With MACE-MPA-0 (machine-learned potential), we obtain for HfNa2O6Te [R-3, #148] an elastic modulus C44 of 53.42 GPa, a ν_VRH of 0.272, a longitudinal wave velocity of the polycrystalline aggregate of 5.965 km s⁻¹, a transverse wave speed cT in a polycrystalline solid of 3.339 km s⁻¹ and an elastic-constant Debye temperature TD of 479.9 K.